Q: What does r2SCAN give for O on N's site with added H near the interface of Al2SiO5 on GaN(0001) (4.1 Å deep in GaN, interface 1, Ga-face (0001) GaN/Al2SiO5) (remark: one site in one model; its depth differs with its charge; not checked against measurements)?
A: The binding energy of H referenced to interstitial H (5.1 Å into GaN), Fermi energy at the VBM of GaN, positive = bound is 0.27 eV and the H trapping energy relative to the H interstitial 5.1 Å into GaN (positive = bound), EF at the gap center of GaN is 0.27 eV.